Computed values

According to DFT (r2SCAN), Y3MnN [Pm-3m] has a net magnetic moment μ of 0.99 Bohr magnetons per atom.
According to DFT (PBEsol), TiMn4ZnGa2 [I41/amd] has a net magnetic moment μ of 0.92 Bohr magnetons per atom.
According to DFT (r2SCAN), LiSrAgC4 [P1] has a net magnetic moment μ of 0.00 Bohr magnetons per atom.
According to hybrid DFT (HSE06), SrAlAsS [P3m1] has a net magnetic moment μ of 0.00 Bohr magnetons per atom.
At the DFT (r2SCAN) level, VCoGa8 [P4/mmm] shows a net magnetic moment μ of 0.00 Bohr magnetons per atom.
According to r2SCAN+U, FeCrO2(OH)2 [Pm] has a net magnetic moment μ of 0.25 Bohr magnetons per atom.
At the DFT (r2SCAN) level, ordered CsGa0.5Al0.5H2 [Pmma] shows a net magnetic moment μ of 0.00 Bohr magnetons per atom.
According to DFT (PBE), ScRu2Al [Fm-3m] has a net magnetic moment μ of 0.00 Bohr magnetons per atom.
According to HSEsol, CsCaBi [P63/mmc] has a net magnetic moment μ of 0.00 Bohr magnetons per atom.
At the DFT (r2SCAN) level, double perovskite Ba2YNbO6 shows a net magnetic moment μ of 0.00 Bohr magnetons per atom.
At the r2SCAN+rVV10 level, Rb2NaNiCl6 [Fm-3m] shows a net magnetic moment μ of 0.10 Bohr magnetons per atom.
At the DFT (r2SCAN) level, NaSn3Ge2 [P-421m] shows a net magnetic moment μ of 0.00 Bohr magnetons per atom.